DFT results

V$_3$CrFe$_2$ [Cmmm] by DFT (r2SCAN) -> relative change in magnetic moment per unit volumetric strain, (dM/M)/(dV/V) 2.95, bulk modulus B 104 GPa
Ce2CoIn8 [P4/mmm] by DFT (r2SCAN) -> number of electrons in occupied 5s states per In atom 1.1, occupied In 5s band center relative to the Fermi level -5.40 eV, number of electrons in occupied 5p states per In atom 1.9, occupied In 5p band center relative to the Fermi level -2.86 eV
Ba$_2$Sc$_2$Si$_2$O [I4/mmm] by r2SCAN+rVV10 -> wavelength of the dip in R(λ) 450 nm, reflectivity at the dip 35 %
Sc$_2$MgRh$_4$Ga [R$\bar{3}$m] by DFT (r2SCAN) -> 400–700 nm absorption cross section per volume of a sphere in water in the small-particle limit 20 μm²/μm³, 700–1350 nm absorption cross section per volume of a sphere in water in the small-particle limit 5.3 μm²/μm³